Computed values

According to MACE-MPA-0 (machine-learned potential), Au2GaSb (R3m, No. 160) has a volume per atom of 22 Å3/atom. According to HSE06, CoNi2Ga (P4/mmm) (-3% uniaxial strain along [001]) has a magnetic moment per atom of 0.9 Bohr magnetons per atom.